crystal	symmetry	case	theory	remark	result
triclinic TiSn$_4$S$_9$Se	P1	neutral S vacancy (VS) (site 5 of 9), 30 atoms per supercell, pure elements as reference	DFT (LDA)	doubtful: it includes the strain energy of another functional's geometry	E$_{form}$ 1.7 eV
ScPt	-	film with its surfaces parallel to the (110) planes, ca. 14 Å thick	DFT-HSE06	-	calculated band-gap energy 0.0 eV
Sr2YRh4Sb3	P-4m2	neutral Rh vacancy (site 3 of 3), 30-atom cell	DFT-HSE06	-	density of states N(E) averaged over approximately E$_F$ ± 0.4 eV 0.489 states/eV per atom
rhombohedral Fe$_4$Ni	R$\bar{3}$m	-	DFT-r2SCAN	-	density of states N(E) averaged over approximately E$_F$ ± 0.2 eV 0.842 states/eV per atom; spin polarization near the Fermi level -68.64 %; maximum local spin moment 2.938 Bohr magnetons